Computed values

Compound, Case, Method, Remark, Segregation energy from the same defect in bulk IrAl (negative if bound) [eV]
diffusion of the Ir vacancy along the Σ5 (310)[001] symmetric tilt grain boundary in CsCl-type IrAl, -, DFT (PBEsol), not checked against measurements, 0.55
diffusion of the Ir vacancy along the coincidence interface of IrAl(110) with Ta-terminated WC-type TaN(0001), "coincidence-site match of 9:16 surface cells, θ = 5.9°, TaN strain -0.4%, -4.2%", RPBE, the same calculation in r2SCAN missed its lab check; an idealized interface, 0.77
diffusion of the Al self-interstitial along the metastable form of the coincidence interface of IrAl(110) with O-terminated α-quartz SiO2(0001), "coincidence-site match of 10:6 surface cells, θ = 0°, SiO2 strain 1.4%, -0.6%", DFT (PBEsol), the same calculation in r2SCAN missed its lab check; an idealized interface; the clean interface may be only metastable, -10.50